DFT results

With PBEsol, we obtain for a (010)-oriented surface of TiVS2 (titanium vanadium sulfide) in Pmc21, No. 26 (d_slab = 5.8 Å) a surface formation energy of 1.89 J/m^2.